When ZnGa2GeP4 in I-42m is calculated with DFT-r2SCAN, the magnetic moment is 0.00 μB per atom.
We ran DFT-r2SCAN on Ba2WO4 in I4/mmm and found that its magnetic moment is 0.00 μB per atom.
When Sc2HfB6 in R-3m is calculated with r²SCAN+rVV10, the magnetic moment is 0.00 μB per atom.
When Gd2W3O12 in Ia-3d is calculated with DFT-r2SCAN (remark: the magnetic order is undecided), the magnetic moment is 0.00 μB per atom.
We ran DFT-r2SCAN on KHo2CuO4 in P-3m1 (remark: 4f moments left out) and found that its magnetic moment is 0.00 μB per atom.
We ran r²SCAN+rVV10 on CdSn4Te5 in P3m1 and found that its magnetic moment is 0.00 μB per atom.
When Tl2CaSiO4 in C2221 is calculated with r²SCAN+rVV10, the magnetic moment is 0.00 μB per atom.
We ran PBE0 on Cs2MgHfO4 in I-4 and found that its magnetic moment is 0.00 μB per atom.
When K3Cu5Se5 in C2221 is calculated with r²SCAN+rVV10, the magnetic moment is 0.00 μB per atom.
When Ga2Al4Sb3As3 in I-42d is calculated with r²SCAN+rVV10, the magnetic moment is 0.00 μB per atom.
We ran DFT-r2SCAN on La3Ga2AlCr2O12 in I-42d and found that its magnetic moment is 0.00 μB per atom.
When CuAlOTe in P4/nmm is calculated with r²SCAN+rVV10 (remark: the magnetic order is undecided), the magnetic moment is 0.11 μB per atom.
When TiTaB2 in Pmc21 is calculated with DFT-PBEsol, the magnetic moment is 0.00 μB per atom.
We ran DFT-PBEsol on PdBi2 in Fm-3m and found that its magnetic moment is 0.00 μB per atom.
We ran DFT-PBEsol on TiPt4Zn2Al in P4/mmm and found that its magnetic moment is 0.00 μB per atom.
We ran DFT-HSE06 on MnPt3O8 in R-3m and found that its magnetic moment is 0.00 μB per atom.